At the r2SCAN+rVV10 level, RbAg2CuTe2 [C2/m] shows a formation energy of -0.4 eV/atom. At the r2SCAN level, Rh2TaSi [I4/mmm] shows a formation energy of -0.7 eV/atom. According to r2SCAN+rVV10, Rb2AgYbCl6 [Fm-3m] has a formation energy of -2.1 eV/atom. At the r2SCAN level, V3Ir5 [Cmmm] shows a formation energy of -0.5 eV/atom. At the r2SCAN level, RbLiPdF6 [P312] shows a formation energy of -2.3 eV/atom. At the r2SCAN level, Ti3Ta3Sn2 [R32] shows a formation energy of -0.2 eV/atom. At the r2SCAN level, Y3Ni2Ge7 [Cmmm] shows a formation energy of -0.6 eV/atom. At the r2SCAN level, CaLaInAl [F-43m] shows a formation energy of -0.4 eV/atom. At the r2SCAN level, MoCrMnGa [F-43m] shows a formation energy of 0.0 eV/atom. According to r2SCAN, V4Fe4Ir5 [I4/m] has a formation energy of -0.3 eV/atom. At the r2SCAN+rVV10 level, Rb2PtI4Br2 [I4/mmm] shows a formation energy of -1.0 eV/atom. At the r2SCAN level, Y3Pd2Pt [P21/m] shows a formation energy of -1.1 eV/atom. According to r2SCAN+U, CrVO3 [P1] has a formation energy of -2.4 eV/atom. At the r2SCAN+U level, Fr2RbPuCl6 [Fm-3m] shows a formation energy of -2.3 eV/atom. According to r2SCAN+rVV10, 2H-CrSe2 has a formation energy of -0.5 eV/atom. According to r2SCAN, ordered BaAg2In0.5Ga1.5 [P-4m2] has a formation energy of -0.3 eV/atom. According to r2SCAN, YCoGe3 [I4mm] has a formation energy of -0.5 eV/atom. At the r2SCAN+U level, Lu2CuPo2O6(SO4)2 [P-1] shows a formation energy of -2.0 eV/atom. According to r2SCAN+rVV10, Na3NpPu3S8 [R-3m] has a formation energy of -1.9 eV/atom. According to r2SCAN, SrPdO3 [R-3c] has a formation energy of -1.6 eV/atom. At the r2SCAN level, La3In2Ga2 [C2/m] shows a formation energy of -0.7 eV/atom. According to r2SCAN+rVV10, K6Sn3As5 [Pmmn] has a formation energy of -0.6 eV/atom. At the r2SCAN+rVV10 level, CsLi2I2Cl [Cmcm] shows a formation energy of -1.7 eV/atom. According to r2SCAN+U, Rb3U2O7 [Cmcm] has a formation energy of -2.9 eV/atom. At the r2SCAN level, CuIn2PS2 [I-4m2] shows a formation energy of -0.5 eV/atom. According to r2SCAN+U+rVV10, CoBr3 [C2/m] has a formation energy of -0.4 eV/atom. At the r2SCAN level, SrLaMg2Co [P4/mmm] shows a formation energy of 0.0 eV/atom. At the r2SCAN+U level, K2NpHfO6 [Fm-3m] shows a formation energy of -3.0 eV/atom. According to r2SCAN, LaZnSbO [R-3m] has a formation energy of -1.9 eV/atom. According to r2SCAN, NbPt12Zn3 [P4/mmm] has a formation energy of -0.5 eV/atom. According to r2SCAN, Fe6AlGe [P4/mmm] has a formation energy of -0.1 eV/atom. At the r2SCAN level, Sc4Rh2CuAg [R-3m] shows a formation energy of -0.6 eV/atom.